First-principles data

At the DD-RSH-CAM level, Cd on B's site in zinc-blende BP (F-43m) shows a Cd–P nearest-neighbour bond length for charge +1 of 2.28 angstrom, a displacement of Cd from the lattice site in charge state +1 of 0.08 angstrom, a Cd–P nearest-neighbour bond length for charge 0 of 2.28 angstrom and a displacement of Cd from the lattice site in charge state 0 of 0.08 angstrom.